Calculations on He trapped at a vacancy of Ti in TiC (Fm-3m) (He with 5 Ti and 14 C neighbors, host C shifted to off-lattice positions) with RPBE on rescaled r2SCAN geometries (remark: not checked against measurements; the lone vacancy reconstructs, with host C displaced off the lattice sites) yield a binding energy of interstitial He to the vacancy (positive if they attract, without zero-point energy) of 2.83 eV and a binding energy of interstitial He to the vacancy (positive if they attract, with zero-point energy from r2SCAN) of 2.85 eV.